{"compound": "a-GeSe", "system": "reaction Ge-Se + H2 → Ge-H + H-Se of one molecule with one Ge-Se bond, at one Ge–Se bond (2.48 Å) chosen for its low-lying transition state, where the attacked Ge has 2 Se and 2 Ge neighbors and the leaving Se has 2 Ge neighbors and a bond angle of 86°", "method": "transition-state theory on r²SCAN+rVV10", "remark": "not checked against measurements; a learned potential made the glass; no tunnelling or back reaction", "log10(A/s⁻¹) at 900 °C (ZPE term included in A)": 12.0}
{"compound": "a-Hf₂Si₂O₅N₂", "system": "reaction Si-O + NH3 → Si-NH2 + H-O of one molecule with one Si-O bond, at a 1.65 Å bond chosen as representative, where the Si under attack is bound to 2 O and 2 N and the departing O to 1 Si and 2 Hf, that O having back bonds at 85° and 133° to the bond", "method": "transition-state theory on r²SCAN+rVV10", "remark": "not checked against measurements; a learned potential made the glass; other bonds change too; the highest of 2 saddles; includes the molecule's move from another atom, where it may react more easily; a higher saddle may lie on the way; no tunnelling or back reaction", "log10(A/s⁻¹) at 25 °C (ZPE term included in A)": 14.6, "log10(A/s⁻¹) at 400 °C (ZPE term included in A)": 13.8, "log10(A/s⁻¹) at 900 °C (ZPE term included in A)": 13.6}
{"compound": "SiCO glass without hydrogen (carbon content 9 at.%, represented by Si₄₂C₁₀O₆₄)", "system": "reaction Si-C + HCl → Si-Cl + H-C of one molecule with one Si-C bond, reaction at Si having 2 Si–O and 2 Si–C bonds, cleaving a representative 1.89 Å bond to C that is 4-fold coordinated by Si at 84°, 103° and 112° to the cleaved bond", "method": "transition-state theory on r²SCAN+rVV10", "remark": "not checked against measurements; the glass is a bond-switching model; other bonds change too; rough, as the saddle's unstable mode wasn't resolved; no tunnelling or back reaction", "log10(A/s⁻¹) at 900 °C (ZPE term included in A)": 12.9}
{"compound": "borophosphosilicate glass with a 3:2:14 molar ratio of boron to phosphorus to silicon (model composition Si₂₈B₆P₄O₇₅)", "system": "reaction Si-O + HBr → Si-Br + H-O of one molecule with one Si-O bond, single reaction site picked for a low TS: breaking bond 1.62 Å, first shell of attacked Si 4 O, first shell of leaving O 2 Si, angle at leaving atom 137°", "method": "transition-state theory on r²SCAN+rVV10", "remark": "not checked against measurements; the glass is a bond-switching model; rough, as the saddle's unstable mode wasn't resolved; no tunnelling or back reaction", "log10(A/s⁻¹) at 900 °C (ZPE term included in A)": 10.4}
{"compound": "a-GeSe₂", "system": "reaction Ge-Se + H2O → Ge-OH + H-Se of one molecule with one Ge-Se bond, at one 2.4 Å bond picked for a low product, with the attacked Ge bonded to 4 Se, and the leaving Se to 1 Se and 1 Ge at an angle of 108° to the bond", "method": "transition-state theory on r²SCAN+rVV10", "remark": "not checked against measurements; a learned potential made the glass; a higher saddle may lie on the way; no tunnelling or back reaction", "log10(A/s⁻¹) at 25 °C (ZPE term included in A)": 12.5, "decadic logarithm of the rate coefficient in s⁻¹ for a molecule in the site neighbouring the bond at 400 °C": 4.6, "common logarithm of the rate per bond in s⁻¹ at sorption equilibrium with 1 bar of gas at 400 °C": -1.3, "log10(A/s⁻¹) at 400 °C (ZPE term included in A)": 12.0, "decadic logarithm of the rate coefficient in s⁻¹ for a molecule in the site neighbouring the bond at 900 °C": 7.6, "common logarithm of the rate per bond in s⁻¹ at sorption equilibrium with 1 bar of gas at 900 °C": 1.4}
{"compound": "phosphorus-doped oxide (PSG) with 1 P per 8 Si (Si₃₂P₄O₇₄ cell)", "system": "reaction P=O + HCl → P(Cl)-OH of one molecule with one P=O bond, one 1.45 Å P=O double bond selected for low transition-state and low product energies, attacked P with 4 O neighbours, its double-bonded O with 1 P neighbours", "method": "transition-state theory on r²SCAN+rVV10", "remark": "not checked against measurements; the glass is a bond-switching model; rough, as the saddle's unstable mode wasn't resolved; a higher saddle may lie on the way; no tunnelling or back reaction", "log10(A/s⁻¹) at 25 °C (ZPE term included in A)": 11.9, "decadic logarithm of the rate coefficient in s⁻¹ for a molecule in the site neighbouring the bond at 400 °C": 12.1, "common logarithm of the rate per bond in s⁻¹ at sorption equilibrium with 1 bar of gas at 400 °C": -2.6, "log10(A/s⁻¹) at 400 °C (ZPE term included in A)": 12.4, "decadic logarithm of the rate coefficient in s⁻¹ for a molecule in the site neighbouring the bond at 900 °C": 12.4, "common logarithm of the rate per bond in s⁻¹ at sorption equilibrium with 1 bar of gas at 900 °C": 0.6}
{"compound": "a-Si:H with C_H = 10 at.% (simulation cell: H₁₂Si₁₀₈)", "system": "reaction Si-H + HCl → Si-Cl + H2 of one molecule with one Si-H bond, d(Si–H) = 1.49 Å for a single typical bond, attacked Si: 2 H, 2 Si, leaving H: 1 Si", "method": "transition-state theory on r²SCAN+rVV10", "remark": "not checked against measurements; a learned potential made the glass; no tunnelling or back reaction", "log10(A/s⁻¹) at 25 °C (ZPE term included in A)": 13.2, "decadic logarithm of the rate coefficient in s⁻¹ for a molecule in the site neighbouring the bond at 400 °C": 12.8, "log10(A/s⁻¹) at 400 °C (ZPE term included in A)": 13.3, "decadic logarithm of the rate coefficient in s⁻¹ for a molecule in the site neighbouring the bond at 900 °C": 13.1, "log10(A/s⁻¹) at 900 °C (ZPE term included in A)": 13.4}
{"compound": "Si₂₂C₂₂O₃₃H₆₆ model of organosilicate glass (SiCOH) with a methyl-to-silicon ratio of 1", "system": "reaction Si-O + CH3OH → Si-OCH3 + H-O of one molecule with one Si-O bond, one bond chosen for a low TS, 1.63 Å long, coordination 3 O + 1 C at the attacked Si and 2 Si at the leaving O, angle at that O 132°", "method": "transition-state theory on r²SCAN+rVV10", "remark": "not checked against measurements; the glass is a bond-switching model; the highest of 2 saddles; no tunnelling or back reaction", "log10(A/s⁻¹) at 900 °C (ZPE term included in A)": 12.0}